First-principles data

## kalsilite (KAlSiO4) (space group P63), N_O center (2-fold site), 12.5% N
DFT (r2SCAN) results
remark: doubtful
largest local magnetic moment (spin contribution): 0.558 μB